## Y2STeSe [Cm, #8]
r2SCAN+rVV10 results
hole mass (harmonic mean over directions): 1.173 m_e

## rhombohedral SbAsP<sub>6</sub> [No. 146]
PBEsol results
hole mass (harmonic mean over directions): 0.389 m_e
shear modulus (Hill average): 17.18 GPa
Young's modulus (Hill average): 45.05 GPa
elastic constant C11: 73.02 GPa
elastic constant C12: 37.36 GPa
elastic constant C13: 29.63 GPa

## monoclinic WMoS<sub>3</sub>Se [No. 10], freestanding sheet, number of layers: 1
LDA results
remark: doubtful
hole mass (harmonic mean over directions): 0.471 m_e

## CrSeI [P21/m]
r2SCAN+SOC results
hole mass (harmonic mean over directions): 0.732 m_e
largest spin moment on one atom: 3.225 μB
largest orbital moment on one atom, in size: 0.015 μB

## Mg2Zn3S3O2 [P1]
PBEsol results
remark: doubtful
hole mass (harmonic mean over directions): 0.605 m_e

## orthorhombic Ga<sub>2</sub>SiO<sub>5</sub> [No. 63]
HSE06 results
hole mass (harmonic mean over directions): 1.419 m_e

## trigonal Sn<sub>2</sub>GeBr<sub>6</sub> [No. 162]
vdW-DF3-opt1 results
hole mass (harmonic mean over directions): 0.661 m_e

## tetragonal Na<sub>2</sub>ZnSnS<sub>4</sub> [No. 121]
PBEsol results
hole mass (harmonic mean over directions): 1.556 m_e
shear modulus (Hill average): 7.45 GPa
Young's modulus (Hill average): 21.06 GPa
elastic constant C11: 46.16 GPa
elastic constant C12: 41.78 GPa
elastic constant C13: 29.64 GPa

## orthorhombic Bi<sub>3</sub>InSe<sub>6</sub> [No. 36]
r²SCAN results
hole mass (harmonic mean over directions): 0.516 m_e

## orthorhombic Na<sub>4</sub>CuAgCl<sub>6</sub> [No. 65]
PBEsol results
remark: doubtful
hole mass (harmonic mean over directions): 2.035 m_e

## tetragonal MgTl<sub>2</sub>SiTe<sub>4</sub> [No. 121]
AM05 results
hole mass (harmonic mean over directions): 0.438 m_e

## monoclinic Cu<sub>2</sub>ZnSiSSe<sub>3</sub> [No. 8]
r²SCAN results
hole mass (harmonic mean over directions): 0.394 m_e

## orthorhombic K<sub>2</sub>Li<sub>2</sub>SnTe<sub>4</sub> [No. 42]
MVS results
hole mass (harmonic mean over directions): 0.692 m_e

## trigonal RaMgSbH [No. 156]
SOGGA results
hole mass (harmonic mean over directions): 0.510 m_e

## Bi2Sb2S2Te3Se [Cm]
SCAN results
hole mass (harmonic mean over directions): 0.252 m_e

## tetragonal Al<sub>2</sub>CS [No. 122]
WC results
remark: doubtful
hole mass (harmonic mean over directions): 0.489 m_e

## hexagonal molybdenum ditelluride [No. 187], freestanding sheet, thickness of 4 layers
rVV10 results
hole mass (harmonic mean over directions): 0.707 m_e

## rhombohedral Mg<sub>4</sub>CdTe<sub>5</sub> [No. 160]
PBEsol results
hole mass (harmonic mean over directions): 0.362 m_e
shear modulus (Hill average): 12.09 GPa
Young's modulus (Hill average): 32.74 GPa
elastic constant C11: 57.26 GPa
elastic constant C12: 29.57 GPa

## orthorhombic K<sub>3</sub>AgH<sub>4</sub> [No. 44]
HSE06 results
remark: doubtful
hole mass (harmonic mean over directions): 1.432 m_e

## monoclinic CdHg<sub>2</sub>Zn<sub>2</sub>Te<sub>5</sub> [No. 5]
r2SCAN+D4 results
hole mass (harmonic mean over directions): 0.164 m_e

## monoclinic PbGe<sub>2</sub>Br<sub>6</sub> [No. 12], freestanding sheet, thickness of 3 layers
r2SCAN+rVV10 results
remark: doubtful
hole mass (harmonic mean over directions): 1.317 m_e

## ZnTe [R-3m], sheet, 3 layers
LDA results
hole mass (harmonic mean over directions): 0.211 m_e

## rhombohedral KBiSeTe [No. 160]
r²SCAN results
hole mass (harmonic mean over directions): 1.705 m_e

## BaSrCa2Zn2N4 [Amm2]
r²SCAN results
hole mass (harmonic mean over directions): 0.733 m_e
shear modulus (Hill average): 31.15 GPa
Young's modulus (Hill average): 81.49 GPa
energy of mixing from SrCaZnN2 and BaCaZnN2 in the I4mm structure: 13.40 meV/atom
Poisson's ratio (Hill average): 0.308
longitudinal speed of sound in a polycrystal: 5.068 km/s

## trigonal SnPt<sub>3</sub>S<sub>8</sub> [No. 164]
LDA results
hole mass (harmonic mean over directions): 0.836 m_e

## Y2CI2 [P-3m1], sheet, 1 layer
r2SCAN+D3(BJ) results
hole mass (harmonic mean over directions): 0.379 m_e

## rhombohedral Sn<sub>3</sub>S<sub>4</sub>Se<sub>2</sub> [No. 146], freestanding sheet, thickness of 2 layers
MS-PBEl results
hole mass (harmonic mean over directions): 0.546 m_e

## rhombohedral germanium monoselenide [No. 166], freestanding sheet, thickness of 2 layers
r2SCAN+rVV10 results
hole mass (harmonic mean over directions): 0.260 m_e

## triclinic Hg<sub>6</sub>As<sub>3</sub>PCl<sub>4</sub> [No. 1]
vdW-DF-C09 results
hole mass (harmonic mean over directions): 0.317 m_e

## Al2InSi3C3N3 [P31m]
r²SCAN results
hole mass (harmonic mean over directions): 0.765 m_e
shear modulus (Hill average): 140.4 GPa
Young's modulus (Hill average): 342.6 GPa
energy of mixing from AlSiCN and InSiCN in the P3m1 structure: -15.18 meV/atom
Poisson's ratio (Hill average): 0.220
Vickers hardness (empirical estimate): 21.19 GPa

## rhombohedral InSbO<sub>3</sub> [No. 148], freestanding sheet, thickness of 2 layers
PBEsol+D3 results
hole mass (harmonic mean over directions): 2.055 m_e

## rhombohedral CsHSe [No. 160]
r²SCAN results
hole mass (harmonic mean over directions): 1.010 m_e
shear modulus (Hill average): 3.84 GPa
Young's modulus (Hill average): 10.18 GPa
elastic constant C11: 20.49 GPa
elastic constant C12: 9.57 GPa